Relaxed structures from a DFT study of the etch step (*N)2SiF2 + PF3(g) → (*N)SiF3 + *N(PF2) (PF3 breaking the Si-N back bond; once the site has reacted with 1 HF; the site also has a dative bond to *NH2) on β-Si3N4(0001) with 6.0 NH2 and 6.0 NH per nm²

They can include metastable forms, forms that only their symmetry keeps from distorting, and reference structures, such as a clean host or a free molecule. Many lattices were held, and may come from another functional. Learned potentials proposed many of the starting structures, and made any amorphous part.

A slab (5 F, 44 H, 68 N, 1 P and 45 Si atoms), relaxed in r2SCAN+rVV10 with the first 60 atoms held:
163
Lattice="13.1581 0 0 -6.5791 11.3953 0 0 0 25" pbc="T T F"
H 10.907 0.976 6
H 6.859 1.361 6
H 1.971 1.461 6
H 4.328 4.775 6
H 0.28 5.159 6
H 8.55 5.26 6
H -2.251 8.573 6
H 6.859 8.958 6
H 1.971 9.058 6
H 4.546 1.866 6.36
H -0.657 2.727 6.36
H 9.269 3.005 6.359
H -2.033 5.664 6.36
H 5.922 6.525 6.36
H 2.689 6.803 6.359
H 4.546 9.463 6.36
H -0.657 10.323 6.36
H -3.89 10.602 6.359
N 8.772 0 7.197
Si 10.487 0.212 7.197
Si 7.731 1.379 7.197
Si 1.52 2.207 7.197
N -0.203 2.392 7.197
N 4.609 2.426 7.197
N 8.752 2.779 7.197
N 2.193 3.798 7.197
Si 3.908 4.011 7.197
Si 1.152 5.177 7.197
Si 8.099 6.006 7.197
N -1.97 6.225 7.197
N 6.376 6.191 7.197
N 2.173 6.577 7.197
N -4.386 7.597 7.197
Si -2.672 7.809 7.197
Si 7.731 8.975 7.197
Si 1.52 9.804 7.197
N -0.203 9.989 7.197
N 4.609 10.023 7.197
N -4.406 10.375 7.197
N 4.386 0 8.649
N 10.985 1.02 8.649
N 1.97 1.372 8.649
N 6.783 1.406 8.649
Si 5.059 1.591 8.649
Si -1.152 2.42 8.649
Si 9.251 3.586 8.649
N -2.193 3.799 8.649
N 4.406 4.818 8.649
N 0.203 5.205 8.649
N 8.549 5.171 8.649
Si -1.52 5.389 8.649
Si 5.427 6.218 8.649
Si 2.672 7.384 8.649
N 4.386 7.597 8.649
N -2.173 8.617 8.649
N 1.97 8.969 8.649
N 6.782 9.003 8.649
Si 5.059 9.188 8.649
Si -1.152 10.017 8.649
Si -3.908 11.183 8.649
Si 10.493 0.19 10.094
Si 7.743 1.374 10.094
Si 1.516 2.194 10.139
N -0.216 2.399 10.085
N 4.625 2.42 10.093
N 8.766 2.781 10.094
N 2.195 3.789 10.121
Si 3.91 4.001 10.097
Si 1.165 5.175 10.096
Si 8.085 6.014 10.098
N -1.951 6.218 10.095
N 6.362 6.193 10.091
N 2.171 6.588 10.093
N -4.383 7.6 10.127
Si -2.664 7.804 10.104
Si 7.741 8.994 10.102
Si 1.499 9.797 10.102
N -0.224 9.991 10.098
N 4.624 10.009 10.097
N -4.402 10.4 10.104
N 2.2 11.384 10.122
N 6.811 1.379 11.542
Si -1.197 2.419 11.487
Si 9.24 3.607 11.543
N 4.387 4.829 11.534
N 8.535 5.178 11.55
Si 5.411 6.21 11.546
N 6.788 8.985 11.549
N 10.992 0.998 11.557
N 1.908 1.385 11.616
Si 5.096 1.601 11.552
N -2.197 3.809 11.632
N 0.225 5.167 11.555
Si -1.491 5.395 11.551
Si 2.658 7.389 11.558
N 4.376 7.597 11.649
N -2.173 8.606 11.557
N 1.943 8.963 11.556
Si 5.077 9.174 11.554
Si -1.18 10.022 11.559
Si -3.933 11.221 11.583
N 4.378 0.023 11.655
N -0.201 2.413 12.943
N 4.735 2.547 12.926
N 8.75 2.717 12.916
N 6.415 6.2 12.929
N -2.006 6.26 12.929
N 2.161 6.512 12.942
N -0.172 10.006 12.942
N 4.566 10.038 12.945
N -4.452 10.3 12.924
Si 10.452 0.196 13.005
Si 7.72 1.358 13.015
Si 3.926 4.044 13.008
Si 1.177 5.122 13.012
Si 8.106 6.002 13.01
Si -2.683 7.834 13.024
Si 7.714 8.933 13.016
Si 1.518 9.793 13.015
N 2.226 3.759 13.166
N 8.775 7.577 13.182
N 2.179 11.385 13.15
Si 1.633 2.138 13.252
H -0.382 3.292 13.469
H -0.706 1.749 13.587
H -2.363 5.622 13.636
H 2.925 6.461 13.622
H 6.078 6.875 13.618
H 4.112 9.397 13.6
H -0.531 10.65 13.645
H 4.44 1.923 13.669
H -3.846 10.446 13.724
H 9.172 3.083 13.761
F 2.795 1.179 13.941
N 11.115 0.966 14.416
N 0.131 4.978 14.375
N 4.299 4.974 14.416
N 8.61 5.145 14.445
N -2.239 8.699 14.443
N 6.71 8.822 14.42
N 2.103 8.98 14.42
N 6.788 1.309 14.463
H 5.269 5.19 14.593
H -0.501 5.738 14.582
H 1.811 8.025 14.578
H -1.261 8.875 14.621
H 6.029 9.557 14.553
H 6.168 2.069 14.699
H 8.003 4.384 14.727
H 10.604 1.683 14.912
F 1.012 2.118 14.876
H 11.6 0.37 15.074
H 0.537 4.566 15.205
H 8.729 5.774 15.231
H 7.256 0.931 15.274
H 3.837 4.64 15.253
H -2.742 8.462 15.286
H 7.214 8.633 15.276
H 2.09 9.523 15.273
F 3.436 2.58 16.345
F 1.439 3.602 17.106
P 2.172 2.201 17.213
F 2.857 2.498 18.617

A slab (5 F, 44 H, 68 N, 1 P and 45 Si atoms), relaxed in r2SCAN+rVV10 with the first 60 atoms held:
163
Lattice="13.1581 0 0 -6.5791 11.3953 0 0 0 25" pbc="T T F"
H 10.907 0.976 6
H 6.859 1.361 6
H 1.971 1.461 6
H 4.328 4.775 6
H 0.28 5.159 6
H 8.55 5.26 6
H -2.251 8.573 6
H 6.859 8.958 6
H 1.971 9.058 6
H 4.546 1.866 6.36
H -0.657 2.727 6.36
H 9.269 3.005 6.359
H -2.033 5.664 6.36
H 5.922 6.525 6.36
H 2.689 6.803 6.359
H 4.546 9.463 6.36
H -0.657 10.323 6.36
H -3.89 10.602 6.359
N 8.772 0 7.197
Si 10.487 0.212 7.197
Si 7.731 1.379 7.197
Si 1.52 2.207 7.197
N -0.203 2.392 7.197
N 4.609 2.426 7.197
N 8.752 2.779 7.197
N 2.193 3.798 7.197
Si 3.908 4.011 7.197
Si 1.152 5.177 7.197
Si 8.099 6.006 7.197
N -1.97 6.225 7.197
N 6.376 6.191 7.197
N 2.173 6.577 7.197
N -4.386 7.597 7.197
Si -2.672 7.809 7.197
Si 7.731 8.975 7.197
Si 1.52 9.804 7.197
N -0.203 9.989 7.197
N 4.609 10.023 7.197
N -4.406 10.375 7.197
N 4.386 0 8.649
N 10.985 1.02 8.649
N 1.97 1.372 8.649
N 6.783 1.406 8.649
Si 5.059 1.591 8.649
Si -1.152 2.42 8.649
Si 9.251 3.586 8.649
N -2.193 3.799 8.649
N 4.406 4.818 8.649
N 0.203 5.205 8.649
N 8.549 5.171 8.649
Si -1.52 5.389 8.649
Si 5.427 6.218 8.649
Si 2.672 7.384 8.649
N 4.386 7.597 8.649
N -2.173 8.617 8.649
N 1.97 8.969 8.649
N 6.782 9.003 8.649
Si 5.059 9.188 8.649
Si -1.152 10.017 8.649
Si -3.908 11.183 8.649
N 8.776 0.014 10.13
Si 10.499 0.207 10.107
Si 7.737 1.4 10.103
Si 1.486 2.191 10.129
N -0.233 2.41 10.099
N 4.602 2.411 10.092
N 8.757 2.8 10.095
Si 3.91 4.001 10.116
Si 1.158 5.184 10.119
Si 8.084 6.004 10.098
N -1.954 6.218 10.091
N 6.364 6.197 10.084
N 2.186 6.586 10.095
N 8.774 7.587 10.135
Si -2.664 7.8 10.099
Si 7.736 8.968 10.099
Si 1.514 9.819 10.093
N -0.209 9.994 10.083
N 4.626 10.019 10.093
N -4.347 10.322 10.059
N 2.189 3.778 10.184
N 1.841 1.198 11.532
Si -1.203 2.459 11.547
Si 5.423 6.224 11.544
Si 2.673 7.43 11.54
N -2.151 8.601 11.549
N 1.949 8.993 11.543
Si -1.137 10 11.544
Si -3.844 11.105 11.505
N 4.417 -0.001 11.617
N 10.998 1.015 11.566
N 6.787 1.448 11.554
Si 5.069 1.598 11.551
Si 9.229 3.617 11.556
N -2.214 3.833 11.639
N 4.43 4.809 11.564
N 0.225 5.245 11.582
N 8.524 5.184 11.553
Si -1.497 5.407 11.556
N 4.393 7.609 11.623
N 6.809 9.054 11.565
Si 5.079 9.198 11.563
N 4.491 2.446 12.915
N -0.147 2.509 12.889
N 8.745 2.742 12.939
N -2.031 6.253 12.936
N 6.445 6.27 12.901
N 2.172 6.611 12.943
N -0.155 10.018 12.933
N 4.481 10.029 12.924
N -4.304 10.291 12.928
Si 10.459 0.23 13.027
Si 0.986 1.278 12.989
Si 7.71 1.383 13.02
Si 8.123 6.031 13.009
Si -2.667 7.835 13.019
Si 7.745 8.973 13.032
Si 1.538 9.819 13.014
Si 3.983 4.076 13.069
Si 1.148 5.252 13.064
N 8.75 0.021 13.173
N -4.366 7.61 13.18
F 0.063 0.047 13.41
N 2.303 4.049 13.409
H 4.104 1.814 13.608
H 9.513 2.677 13.611
H -0.33 3.204 13.61
H -2.501 5.621 13.587
H 2.937 6.561 13.614
H 6.082 6.908 13.609
H 4.054 9.391 13.596
H -3.548 10.235 13.61
H -0.503 10.693 13.615
H 2.009 3.223 13.898
F 1.905 1.421 14.306
N 10.828 1.153 14.442
N 6.691 1.319 14.414
N 4.605 4.91 14.44
N 0.099 5.154 14.435
N 8.669 5.191 14.416
N -2.206 8.724 14.427
N 6.739 8.869 14.427
N 2.085 9.011 14.441
H 8.379 4.231 14.541
H -0.674 5.807 14.465
H 6.032 2.073 14.557
H 5.595 5.052 14.564
H 1.765 8.067 14.602
H -1.222 8.906 14.567
H 6.08 9.616 14.588
H 11.786 1.345 14.689
H 10.295 0.882 15.258
H 7.166 1.08 15.275
H 4.126 4.73 15.31
H 0.595 5.133 15.317
H 8.622 5.717 15.279
H -2.655 8.421 15.281
H 7.218 8.611 15.278
H 2.041 9.571 15.283
F 3.415 2.47 16.47
P 1.997 2.939 16.963
F 2.305 4.493 16.971
F 2.237 2.693 18.501

A slab (5 F, 44 H, 68 N, 1 P and 45 Si atoms), relaxed in r2SCAN+rVV10 with the first 60 atoms held:
163
Lattice="13.1581 0 0 -6.5791 11.3953 0 0 0 25" pbc="T T F"
H 10.907 0.976 6
H 6.859 1.361 6
H 1.971 1.461 6
H 4.328 4.775 6
H 0.28 5.159 6
H 8.55 5.26 6
H -2.251 8.573 6
H 6.859 8.958 6
H 1.971 9.058 6
H 4.546 1.866 6.36
H -0.657 2.727 6.36
H 9.269 3.005 6.359
H -2.033 5.664 6.36
H 5.922 6.525 6.36
H 2.689 6.803 6.359
H 4.546 9.463 6.36
H -0.657 10.323 6.36
H -3.89 10.602 6.359
N 8.772 0 7.197
Si 10.487 0.212 7.197
Si 7.731 1.379 7.197
Si 1.52 2.207 7.197
N -0.203 2.392 7.197
N 4.609 2.426 7.197
N 8.752 2.779 7.197
N 2.193 3.798 7.197
Si 3.908 4.011 7.197
Si 1.152 5.177 7.197
Si 8.099 6.006 7.197
N -1.97 6.225 7.197
N 6.376 6.191 7.197
N 2.173 6.577 7.197
N -4.386 7.597 7.197
Si -2.672 7.809 7.197
Si 7.731 8.975 7.197
Si 1.52 9.804 7.197
N -0.203 9.989 7.197
N 4.609 10.023 7.197
N -4.406 10.375 7.197
N 4.386 0 8.649
N 10.985 1.02 8.649
N 1.97 1.372 8.649
N 6.783 1.406 8.649
Si 5.059 1.591 8.649
Si -1.152 2.42 8.649
Si 9.251 3.586 8.649
N -2.193 3.799 8.649
N 4.406 4.818 8.649
N 0.203 5.205 8.649
N 8.549 5.171 8.649
Si -1.52 5.389 8.649
Si 5.427 6.218 8.649
Si 2.672 7.384 8.649
N 4.386 7.597 8.649
N -2.173 8.617 8.649
N 1.97 8.969 8.649
N 6.782 9.003 8.649
Si 5.059 9.188 8.649
Si -1.152 10.017 8.649
Si -3.908 11.183 8.649
N 8.775 0.013 10.128
Si 10.498 0.205 10.107
Si 7.737 1.399 10.102
Si 1.478 2.183 10.126
N -0.237 2.407 10.102
N 4.6 2.408 10.09
N 8.757 2.8 10.095
Si 3.917 4.001 10.108
Si 1.16 5.184 10.112
Si 8.087 6.008 10.098
N -1.96 6.218 10.09
N 6.37 6.212 10.081
N 2.19 6.584 10.099
N -4.383 7.592 10.135
Si -2.665 7.801 10.099
Si 7.734 8.971 10.1
Si 1.513 9.818 10.095
N -0.211 9.994 10.085
N 4.625 10.018 10.094
N -4.356 10.334 10.065
N 2.19 3.771 10.177
N 4.461 4.809 11.54
Si 5.432 6.228 11.543
N 1.949 8.993 11.545
Si -1.141 10.001 11.545
Si -3.848 11.113 11.515
N 4.414 0.004 11.622
N 10.994 1.012 11.567
N 1.831 1.209 11.558
N 6.787 1.446 11.551
Si 5.072 1.601 11.553
Si -1.208 2.454 11.553
Si 9.227 3.618 11.557
N 10.943 3.833 11.64
N 0.219 5.247 11.565
N 8.52 5.185 11.555
Si -1.501 5.408 11.556
Si 2.671 7.429 11.552
N 4.392 7.607 11.631
N -2.156 8.604 11.55
N 6.806 9.05 11.568
Si 5.075 9.197 11.566
H 1.973 3.212 12.594
N -0.169 2.484 12.906
N 4.502 2.463 12.913
N 8.738 2.744 12.939
N -2.007 6.261 12.941
N 6.433 6.253 12.923
N -0.161 10.015 12.935
N 4.477 10.029 12.926
N -4.31 10.293 12.933
Si 10.452 0.229 13.028
Si 0.976 1.263 13.036
Si 7.707 1.383 13.018
Si 3.951 4.083 13.028
Si 1.146 5.261 13.036
Si 8.12 6.023 13.017
N 2.144 6.644 12.972
Si -2.666 7.832 13.02
Si 7.745 8.969 13.032
Si 1.533 9.818 13.015
N 8.745 0.02 13.166
N 2.259 3.973 13.191
N -4.367 7.604 13.177
F 0.054 0.03 13.445
H 4.087 1.846 13.604
H 9.502 2.681 13.615
H -0.288 3.234 13.587
H -2.435 5.627 13.617
H 2.916 6.566 13.637
H 6.097 6.94 13.601
H 4.047 9.392 13.597
H -3.552 10.233 13.614
H -0.504 10.696 13.613
F 1.903 1.415 14.335
N 10.809 1.156 14.444
N 6.689 1.303 14.41
N 4.41 4.967 14.43
N 0.144 5.102 14.43
N 8.677 5.188 14.423
N -2.218 8.729 14.43
N 6.737 8.852 14.426
N 2.082 9.029 14.451
H 6.02 2.044 14.569
H 8.369 4.234 14.555
H 5.384 5.188 14.577
H -0.549 5.809 14.626
H 1.767 8.086 14.627
H -1.234 8.916 14.57
H 6.078 9.599 14.594
H 11.76 1.387 14.681
H 10.285 0.879 15.263
H 7.159 1.042 15.266
H 3.956 4.659 15.279
H 0.636 4.799 15.26
H 8.62 5.721 15.281
H -2.661 8.414 15.284
H 7.222 8.594 15.275
H 2.044 9.601 15.284
F 3.966 1.901 16.18
F 2.159 3.399 16.51
P 2.619 1.968 16.995
F 3.259 2.447 18.359

A slab (5 F, 44 H, 68 N, 1 P and 45 Si atoms), relaxed in r2SCAN+rVV10 with the first 60 atoms held:
163
Lattice="13.1581 0 0 -6.5791 11.3953 0 0 0 25" pbc="T T F"
H 10.907 0.976 6
H 6.859 1.361 6
H 1.971 1.461 6
H 4.328 4.775 6
H 0.28 5.159 6
H 8.55 5.26 6
H -2.251 8.573 6
H 6.859 8.958 6
H 1.971 9.058 6
H 4.546 1.866 6.36
H -0.657 2.727 6.36
H 9.269 3.005 6.359
H -2.033 5.664 6.36
H 5.922 6.525 6.36
H 2.689 6.803 6.359
H 4.546 9.463 6.36
H -0.657 10.323 6.36
H -3.89 10.602 6.359
N 8.772 0 7.197
Si 10.487 0.212 7.197
Si 7.731 1.379 7.197
Si 1.52 2.207 7.197
N -0.203 2.392 7.197
N 4.609 2.426 7.197
N 8.752 2.779 7.197
N 2.193 3.798 7.197
Si 3.908 4.011 7.197
Si 1.152 5.177 7.197
Si 8.099 6.006 7.197
N -1.97 6.225 7.197
N 6.376 6.191 7.197
N 2.173 6.577 7.197
N -4.386 7.597 7.197
Si -2.672 7.809 7.197
Si 7.731 8.975 7.197
Si 1.52 9.804 7.197
N -0.203 9.989 7.197
N 4.609 10.023 7.197
N -4.406 10.375 7.197
N 4.386 0 8.649
N 10.985 1.02 8.649
N 1.97 1.372 8.649
N 6.783 1.406 8.649
Si 5.059 1.591 8.649
Si -1.152 2.42 8.649
Si 9.251 3.586 8.649
N -2.193 3.799 8.649
N 4.406 4.818 8.649
N 0.203 5.205 8.649
N 8.549 5.171 8.649
Si -1.52 5.389 8.649
Si 5.427 6.218 8.649
Si 2.672 7.384 8.649
N 4.386 7.597 8.649
N -2.173 8.617 8.649
N 1.97 8.969 8.649
N 6.782 9.003 8.649
Si 5.059 9.188 8.649
Si -1.152 10.017 8.649
Si -3.908 11.183 8.649
N 8.757 0.008 10.117
Si 10.478 0.222 10.106
Si 7.733 1.404 10.104
N -0.227 2.401 10.104
N 4.611 2.42 10.088
N 8.751 2.807 10.099
Si 3.908 4.002 10.111
Si 1.16 5.188 10.118
Si 8.091 5.993 10.098
N -1.944 6.215 10.098
N 6.367 6.177 10.082
N 2.185 6.589 10.098
N 8.782 7.573 10.119
Si -2.664 7.797 10.096
Si 7.74 8.95 10.089
Si 1.507 9.816 10.092
N -0.214 9.984 10.086
N 4.62 10.033 10.088
N -4.349 10.314 10.062
Si 1.501 2.174 10.153
N 2.188 3.793 10.21
N 10.863 1.084 11.55
N 1.981 1.293 11.529
Si 5.061 1.6 11.548
Si 5.433 6.252 11.535
Si 2.689 7.44 11.531
N -2.174 8.618 11.545
N 6.792 8.92 11.527
N 1.94 8.984 11.547
Si -1.136 9.997 11.548
Si -3.838 11.177 11.459
N 6.777 1.454 11.554
Si -1.162 2.407 11.578
Si 9.25 3.597 11.569
N 4.42 4.829 11.566
N 8.549 5.182 11.554
N 0.226 5.26 11.605
Si -1.519 5.391 11.563
N 4.396 7.625 11.618
Si 5.082 9.22 11.552
N -2.152 11.387 11.639
N -2.183 3.809 11.68
F 6.524 11.389 12.007
N -0.052 2.359 12.89
N 4.498 2.469 12.915
N -2.07 6.264 12.928
N 6.452 6.277 12.902
N 2.244 6.584 12.94
N -0.164 9.99 12.943
N 4.492 10.057 12.919
N -4.509 10.466 12.926
Si 10.427 0.25 13.008
Si 0.931 0.872 12.999
Si 7.69 1.388 13.023
N 8.718 2.757 12.962
H 1.822 3.187 12.968
Si 8.138 6.057 12.99
Si -2.677 7.864 13.015
Si 7.693 8.98 12.993
Si 1.531 9.816 13.017
Si 4.037 4.088 13.063
Si 1.093 5.369 13.081
N 8.722 0.019 13.163
N -4.374 7.66 13.151
H 3.999 1.843 13.541
N 2.232 3.958 13.532
H 9.491 2.679 13.628
H -2.587 5.641 13.559
H 3.015 6.529 13.606
H 6.137 7.003 13.555
H 4.06 9.421 13.589
H -0.503 10.686 13.61
H -0.481 2.698 13.745
H -3.8 10.459 13.663
F 2.179 1.385 14.055
H 5.523 5.321 14.342
H -0.818 5.828 14.257
F 0.209 0.272 14.393
N 10.797 1.165 14.434
N 6.666 1.295 14.41
N 4.56 5.015 14.393
N 8.701 5.243 14.404
N -2.256 8.77 14.415
N 6.688 8.859 14.386
N 2.102 9.012 14.435
H 8.416 4.281 14.533
N 0.085 5.402 14.459
H 6.084 9.658 14.539
H 5.978 2.02 14.56
H 1.795 8.07 14.628
H -1.285 8.988 14.586
H 11.748 1.085 14.775
H 10.154 0.951 15.186
P 1.863 3.396 15.227
H 7.217 8.671 15.23
H 7.132 1.045 15.272
H 4.288 4.749 15.325
H 0.477 5.789 15.305
H 8.659 5.772 15.265
H -2.74 8.504 15.261
H 2.113 9.582 15.27
F 3.293 2.816 15.657
F 2.199 4.812 15.947

A slab (5 F, 44 H, 68 N, 1 P and 45 Si atoms), relaxed in r2SCAN+rVV10 with the first 60 atoms held:
163
Lattice="13.1581 0 0 -6.5791 11.3953 0 0 0 25" pbc="T T F"
H 10.907 0.976 6
H 6.859 1.361 6
H 1.971 1.461 6
H 4.328 4.775 6
H 0.28 5.159 6
H 8.55 5.26 6
H -2.251 8.573 6
H 6.859 8.958 6
H 1.971 9.058 6
H 4.546 1.866 6.36
H -0.657 2.727 6.36
H 9.269 3.005 6.359
H -2.033 5.664 6.36
H 5.922 6.525 6.36
H 2.689 6.803 6.359
H 4.546 9.463 6.36
H -0.657 10.323 6.36
H -3.89 10.602 6.359
N 8.772 0 7.197
Si 10.487 0.212 7.197
Si 7.731 1.379 7.197
Si 1.52 2.207 7.197
N -0.203 2.392 7.197
N 4.609 2.426 7.197
N 8.752 2.779 7.197
N 2.193 3.798 7.197
Si 3.908 4.011 7.197
Si 1.152 5.177 7.197
Si 8.099 6.006 7.197
N -1.97 6.225 7.197
N 6.376 6.191 7.197
N 2.173 6.577 7.197
N -4.386 7.597 7.197
Si -2.672 7.809 7.197
Si 7.731 8.975 7.197
Si 1.52 9.804 7.197
N -0.203 9.989 7.197
N 4.609 10.023 7.197
N -4.406 10.375 7.197
N 4.386 0 8.649
N 10.985 1.02 8.649
N 1.97 1.372 8.649
N 6.783 1.406 8.649
Si 5.059 1.591 8.649
Si -1.152 2.42 8.649
Si 9.251 3.586 8.649
N -2.193 3.799 8.649
N 4.406 4.818 8.649
N 0.203 5.205 8.649
N 8.549 5.171 8.649
Si -1.52 5.389 8.649
Si 5.427 6.218 8.649
Si 2.672 7.384 8.649
N 4.386 7.597 8.649
N -2.173 8.617 8.649
N 1.97 8.969 8.649
N 6.782 9.003 8.649
Si 5.059 9.188 8.649
Si -1.152 10.017 8.649
Si -3.908 11.183 8.649
Si 10.493 0.19 10.093
Si 7.745 1.372 10.092
Si 1.515 2.194 10.139
N -0.215 2.399 10.083
N 4.627 2.422 10.093
N 8.766 2.781 10.095
N 2.196 3.788 10.122
Si 3.91 4.002 10.098
Si 1.165 5.174 10.095
Si 8.085 6.015 10.097
N -1.948 6.222 10.093
N 6.361 6.191 10.093
N 2.172 6.588 10.093
N -4.384 7.6 10.12
Si -2.664 7.807 10.106
Si 7.741 8.991 10.101
Si 1.498 9.797 10.102
N -0.225 9.99 10.099
N 4.623 10.008 10.097
N -4.4 10.398 10.108
N 2.201 11.382 10.119
N 6.815 1.372 11.539
Si 5.103 1.603 11.548
Si -1.201 2.424 11.482
Si 9.239 3.611 11.543
N 4.378 4.834 11.537
N 8.536 5.182 11.55
Si -1.49 5.398 11.547
Si 5.41 6.211 11.55
N 6.787 8.979 11.546
N 10.99 1.002 11.553
N 1.911 1.385 11.618
N -2.198 3.815 11.624
N 0.227 5.162 11.555
Si 2.659 7.39 11.558
N -2.181 8.611 11.56
N 1.942 8.963 11.556
Si 5.078 9.176 11.556
Si -1.181 10.019 11.561
Si -3.927 11.221 11.582
N 4.382 0.026 11.656
N 4.377 7.598 11.654
N -0.203 2.426 12.933
N 4.757 2.561 12.918
N 8.75 2.724 12.918
N 6.412 6.189 12.937
N -1.991 6.268 12.923
N 2.16 6.511 12.941
N -0.171 10.013 12.945
N 4.574 10.046 12.945
N -4.47 10.319 12.932
Si 10.457 0.203 13.006
Si 7.726 1.362 13.01
Si 3.924 4.043 13.009
Si 1.177 5.121 13.013
Si 8.108 6.009 13.01
Si -2.685 7.829 13.037
Si 7.708 8.938 13.016
Si 1.522 9.797 13.013
N 8.77 7.587 13.15
N 2.183 11.388 13.144
Si 1.632 2.13 13.248
N 2.222 3.754 13.183
H -0.39 3.302 13.458
H -0.71 1.759 13.573
H 2.917 6.475 13.627
H 6.079 6.868 13.624
H 4.134 9.406 13.61
H -0.514 10.678 13.637
H 4.486 1.936 13.668
H -2.289 5.639 13.663
H 9.084 3.16 13.77
H -4.056 10.649 13.792
F 2.846 1.212 13.935
N 11.11 0.989 14.407
N 0.139 4.986 14.387
N 4.295 4.957 14.429
N 6.719 8.826 14.427
N 2.106 8.983 14.418
N 6.792 1.314 14.463
N 8.621 5.168 14.45
N -2.193 8.505 14.534
H 5.259 5.187 14.622
H -0.465 5.759 14.63
H 1.791 8.036 14.581
H -1.247 8.861 14.576
H 6.064 9.576 14.595
H 6.206 2.101 14.699
F 0.994 1.998 14.85
H 7.967 4.486 14.817
H 10.597 1.725 14.87
H -2.822 9.127 15.021
H 11.598 0.422 15.086
H 0.553 4.549 15.2
H 8.882 5.807 15.193
H 7.284 0.955 15.27
H 3.798 4.664 15.26
H 7.233 8.603 15.27
H 2.093 9.53 15.269
F -4.324 10.864 16.081
F 0.048 0.096 16.669
P 1.535 0.485 17.053
F -4.97 10.95 18.335

A slab (5 F, 44 H, 68 N, 1 P and 45 Si atoms), relaxed in r2SCAN+rVV10 with the first 60 atoms held:
163
Lattice="13.1581 0 0 -6.5791 11.3953 0 0 0 25" pbc="T T F"
H 10.907 0.976 6
H 6.859 1.361 6
H 1.971 1.461 6
H 4.328 4.775 6
H 0.28 5.159 6
H 8.55 5.26 6
H -2.251 8.573 6
H 6.859 8.958 6
H 1.971 9.058 6
H 4.546 1.866 6.36
H -0.657 2.727 6.36
H 9.269 3.005 6.359
H -2.033 5.664 6.36
H 5.922 6.525 6.36
H 2.689 6.803 6.359
H 4.546 9.463 6.36
H -0.657 10.323 6.36
H -3.89 10.602 6.359
N 8.772 0 7.197
Si 10.487 0.212 7.197
Si 7.731 1.379 7.197
Si 1.52 2.207 7.197
N -0.203 2.392 7.197
N 4.609 2.426 7.197
N 8.752 2.779 7.197
N 2.193 3.798 7.197
Si 3.908 4.011 7.197
Si 1.152 5.177 7.197
Si 8.099 6.006 7.197
N -1.97 6.225 7.197
N 6.376 6.191 7.197
N 2.173 6.577 7.197
N -4.386 7.597 7.197
Si -2.672 7.809 7.197
Si 7.731 8.975 7.197
Si 1.52 9.804 7.197
N -0.203 9.989 7.197
N 4.609 10.023 7.197
N -4.406 10.375 7.197
N 4.386 0 8.649
N 10.985 1.02 8.649
N 1.97 1.372 8.649
N 6.783 1.406 8.649
Si 5.059 1.591 8.649
Si -1.152 2.42 8.649
Si 9.251 3.586 8.649
N -2.193 3.799 8.649
N 4.406 4.818 8.649
N 0.203 5.205 8.649
N 8.549 5.171 8.649
Si -1.52 5.389 8.649
Si 5.427 6.218 8.649
Si 2.672 7.384 8.649
N 4.386 7.597 8.649
N -2.173 8.617 8.649
N 1.97 8.969 8.649
N 6.782 9.003 8.649
Si 5.059 9.188 8.649
Si -1.152 10.017 8.649
Si -3.908 11.183 8.649
Si 10.491 0.19 10.093
Si 7.742 1.375 10.094
Si 1.518 2.195 10.141
N -0.214 2.397 10.085
N 4.625 2.419 10.093
N 8.767 2.781 10.095
N 2.197 3.79 10.118
Si 3.911 4.001 10.097
Si 1.166 5.175 10.094
Si 8.087 6.014 10.097
N -1.952 6.22 10.093
N 6.363 6.191 10.091
N 2.173 6.589 10.093
N -4.383 7.6 10.118
Si -2.665 7.805 10.105
Si 7.74 8.991 10.1
Si 1.496 9.799 10.102
N -0.226 9.992 10.1
N 4.622 10.009 10.097
N -4.404 10.402 10.111
N 2.199 11.385 10.12
N 6.81 1.38 11.543
Si -1.199 2.418 11.484
Si 9.241 3.609 11.544
N 4.389 4.829 11.534
N 8.538 5.179 11.548
Si -1.49 5.396 11.546
Si 5.414 6.21 11.548
N 6.785 8.973 11.541
N 10.99 0.999 11.556
N 1.914 1.395 11.626
Si 5.095 1.6 11.551
N -2.195 3.81 11.627
N 0.226 5.168 11.551
Si 2.659 7.394 11.556
N -2.181 8.608 11.558
N 1.943 8.967 11.555
Si 5.076 9.174 11.553
Si -1.184 10.018 11.561
Si -3.935 11.225 11.587
N 4.376 0.023 11.661
N 4.377 7.596 11.651
N -0.206 2.412 12.945
N 4.721 2.543 12.924
N 8.753 2.721 12.919
N 6.414 6.183 12.936
N -1.992 6.265 12.921
N 2.157 6.525 12.943
N -0.172 10.014 12.943
N 4.568 10.039 12.943
N -4.476 10.31 12.931
Si 10.456 0.198 13.007
Si 7.724 1.363 13.013
Si 3.924 4.047 13.004
Si 1.172 5.138 13.011
Si 8.11 6.003 13.01
Si -2.686 7.825 13.033
Si 7.704 8.927 13.011
Si 1.521 9.797 13.015
N 8.77 7.582 13.146
N 2.181 11.389 13.149
N 2.224 3.778 13.153
Si 1.622 2.168 13.252
H -0.401 3.289 13.469
H -0.711 1.739 13.588
H 2.915 6.483 13.627
H 6.081 6.861 13.625
H 4.129 9.399 13.608
H -0.513 10.679 13.636
H 4.437 1.918 13.67
H -2.285 5.636 13.663
H 9.105 3.144 13.77
H -4.106 10.668 13.8
F 2.756 1.195 13.98
N 11.13 0.969 14.411
N 0.137 4.995 14.382
N 4.294 4.957 14.425
N 8.626 5.165 14.449
N 6.71 8.807 14.417
N 2.101 8.985 14.422
N 6.784 1.317 14.459
N -2.188 8.495 14.532
H 5.257 5.18 14.626
H -0.464 5.763 14.641
H 1.79 8.038 14.585
H -1.238 8.844 14.566
H 6.054 9.559 14.576
H 6.184 2.098 14.68
H 7.983 4.472 14.813
H 10.635 1.71 14.888
F 1.009 2.227 14.89
H -2.808 9.145 14.993
H 11.583 0.373 15.091
H 0.527 4.511 15.179
H 8.883 5.802 15.194
H 7.275 0.978 15.276
H 3.79 4.665 15.253
H 7.222 8.602 15.266
H 2.082 9.534 15.271
F -5.706 11.221 16.188
F -0.409 1.602 17.098
P 1.069 1.046 17.177
F 0.841 0.199 18.504
